Calculated properties

Compound  Case  Functional  Remark  Initial-state O 1s binding-energy shift (relative to its element's mean in the defect-free film) [eV]  Initial-state O 1s binding-energy shift (relative to the same atom without the defect) [eV]
a-InGaZnO (In:Ga:Zn = 1:1:2)  O atom (bonded to 2 Ga and 1 Zn; 3.85 Å from the defect) at an O vacancy holding one H (charge -1; as H on metal; the missing O was bonded to 2 In and 2 Zn; nearest metals In at 1.7 Å, Zn at 1.9 Å, Zn at 2.0 Å, Zn at 2.6 Å and Zn at 3.3 Å)  r2SCAN  not checked against measurements; a learned potential made the glass; it may ionize in a larger cell; metals trap two of the electrons, and in HSE06 such forms are almost never as stable as charge +1; includes a lasting rearrangement of the glass; without the cell's charged background, about 0.2 eV higher per unit of positive charge; with the core hole its sign may differ  -0.28  -0.04
a-InGaZnO (In:Ga:Zn = 5:1:6)  O atom (bonded to 1 In and 2 Zn; 3.68 Å from the defect) at interstitial H (charge +1; as a hydroxyl; nearest metals Zn at 2.5 Å, In at 2.6 Å, In at 2.7 Å, In at 3.1 Å and Ga at 3.2 Å)  r2SCAN  not checked against measurements; a learned potential made the glass; without the cell's charged background, about 0.2 eV higher per unit of positive charge; with the core hole its sign may differ  -0.01  0.04
amorphous ternary oxide containing indium and zinc in a mole ratio of 1 to 3  O atom (bonded to 2 In and 2 Zn; 2.65 Å from the defect) at interstitial H (charge -1; as H on metal; nearest metals Zn at 1.6 Å, Zn at 1.9 Å, In at 2.9 Å, Zn at 3.0 Å and Zn at 3.0 Å)  r2SCAN  not checked against measurements; a learned potential made the glass; usually not the lowest form at this charge; without the cell's charged background, about 0.2 eV higher per unit of positive charge; with the core hole its sign may differ  0.09  -0.13
amorphous In-Ga oxide (In:Ga = 1:5)  O atom (bonded to 1 In and 2 Ga; 2.56 Å from the defect) at an O vacancy holding two H (charge 0; as two H on metals; the missing O was bonded to 1 In and 3 Ga; nearest metals Ga at 2.1 Å, Ga at 2.1 Å, In at 2.3 Å, Ga at 2.8 Å and In at 3.5 Å)  r2SCAN  not checked against measurements; a learned potential made the glass; with the core hole its sign may differ  -0.18  -0.11
amorphous InGaZnO4 of low density (5.24 g/cm³)  O atom (bonded to 1 In, 1 Ga and 1 Zn; 3.69 Å from the defect) at an O vacancy (charge +2; the missing O was bonded to 2 In, 1 Ga and 1 Zn; nearest metals Zn at 1.9 Å, Ga at 2.0 Å, In at 2.3 Å, In at 3.1 Å and In at 3.6 Å)  r2SCAN  not checked against measurements; a learned potential made the glass; includes a lasting rearrangement of the glass; without the cell's charged background, about 0.2 eV higher per unit of positive charge; with the core hole its sign may differ  -0.43  -0.56
amorphous In-Ga-Zn oxide (In:Ga:Zn = 2:1:1)  O atom (bonded to 3 In and 1 Zn; 3.37 Å from the defect) at interstitial H (charge -1; as H on metal; nearest metals In at 1.7 Å, Zn at 2.3 Å, Ga at 3.0 Å, In at 3.4 Å and In at 3.4 Å)  r2SCAN  not checked against measurements; a learned potential made the glass; usually not the lowest form at this charge; without the cell's charged background, about 0.2 eV higher per unit of positive charge; with the core hole its sign may differ  -0.67  -0.21
a-InGaZnO (In:Ga:Zn = 1:3:2)  O atom (bonded to 1 In, 1 Ga and 1 Zn; 3.02 Å from the defect) at an O vacancy (charge 0; the missing O was bonded to 1 In, 1 Ga and 2 Zn; nearest metals Ga at 1.4 Å, Zn at 1.4 Å, In at 2.5 Å, Zn at 2.7 Å and Zn at 3.4 Å)  r2SCAN  not checked against measurements; a learned potential made the glass; with the core hole its sign may differ  -0.08  0.12
amorphous ternary oxide containing indium and zinc in a mole ratio of 2 to 1  O atom (bonded to 4 In; 3.26 Å from the defect) at an O vacancy holding two H (charge +2; as one H on metal and a hydroxyl; the missing O was bonded to 4 In; nearest metals In at 2.1 Å, In at 2.2 Å, In at 2.7 Å, In at 3.1 Å and In at 3.5 Å)  r2SCAN  not checked against measurements; a learned potential made the glass; without the cell's charged background, about 0.2 eV higher per unit of positive charge; with the core hole its sign may differ  0.57  -0.09